Computed values

[a mean-field microkinetic model on optB88-vdW//rev-vdW-DF2 (worse than guessing on published processes)] thermal ALD of Ir on Ir(111) from Ir(EtCp)(cod), then HI, then H2, doses: 10 Pa for 2 s then 100 Pa for 10 s then 100 Pa for 10 s, with 5 s purges, cod: 1,5-cyclooctadiene (remark: this model missed its lab check; the model has no sink for the precursor's carbon, so any that stays limits growth; self-limited growth, with solid C favoured): net areal density of Ir atoms added per cycle at 300 °C = 0.40 atoms/nm², net areal density of Ir atoms added per cycle at 400 °C = 1.2 atoms/nm²
[a mean-field microkinetic model on rev-vdW-DF2 (worse than guessing on published processes)] ABC-type thermal ALD of IrSi (A = IrF6, B = SiCl4, C = H2) on Si-terminated IrSi(011) (cell axes b < a < c), doses: 10 Pa for 2 s then 100 Pa for 10 s then 100 Pa for 10 s, with 5 s purges (remark: this model missed its lab check; saturation is unsure, as dense layers rebuild the surface; self-limited growth, off the film's composition): net areal density of Ir atoms added per cycle at 200 °C = 0.98 atoms/nm², net areal density of Si atoms added per cycle at 200 °C = 0.00 atoms/nm², net areal density of Ir atoms added per cycle at 300 °C = 1.3 atoms/nm², net areal density of Si atoms added per cycle at 300 °C = 0.00 atoms/nm², net areal density of Ir atoms added per cycle at 400 °C = 1.4 atoms/nm², net areal density of Si atoms added per cycle at 400 °C = 0.00 atoms/nm²